Computed values

Formula; Symmetry; Theory; Remark; Result
monoclinic CsBa2I5; P21/c; r2SCAN+rVV10; -; "decomposition energy for loss of solid I 3.18 eV per I atom; first-step mass loss due to I release 48.7 %"
triclinic Zr2NbI6; P-1; r2SCAN+D4; the crystal is unstable; decomposition energy for loss of solid I 0.71 eV per I atom
monoclinic PtIn2I8; C2/m; r2SCAN+rVV10; the crystal is unstable; decomposition energy for loss of solid I 0.06 eV per I atom
triclinic Cs2Sr4I9; P-1; r2SCAN+rVV10; the crystal is unstable; decomposition energy for loss of solid I 2.87 eV per I atom